Fe3AlC [Pm-3m], on the lattice of Ti3AlC | r2SCAN | calculated band gap: 0.00 eV
trigonal Ga3PAsSb [P3m1, no. 156], -1.5% biaxial strain in the (0001) plane | LDA (remark: doubtful) | electronic density of states near the Fermi level (within about 0.2 eV): 0.029 states/eV per atom